Calculated properties

With rev-vdW-DF2, we obtain for the dissociation of adsorbed TiBr into adsorbed Ti and Br atoms on the Si-terminated (021) surface of C49-TiSi2 (lattice constants a < c < b) (remark: the surface itself rearranges) a titanium-bromine distance in the activated complex (bond being broken) of 2.99 Å, a ν_imag of the transition state (magnitude, slab frozen) of 49 cm^-1, a net atomic Bader charges summed over the adsorbate in the transition state of 0.40 e and a ZPE(TS) − ZPE(reactant state) of -0.01 eV.